{"formula": "bare Rh(111)", "case": "surface Rh atom (bonded to 9 Rh, and to N of the adsorbate; 0.1 Å above the adsorbate-free surface's top heavy atom) beside intact adsorbed HNEtMe, coverage 1.01 per nm²", "xc": "RPBE ΔSCF on r²SCAN+rVV10 geometries", "remark": "its lab check passed, but had no case like this", "Rh 3d5/2 binding energy (referenced to the Fermi level, calibrated to one measured line) [eV]": 307.10, "EB(Rh 3d5/2) − EB(substrate Rh 3d5/2) [eV]": -0.12}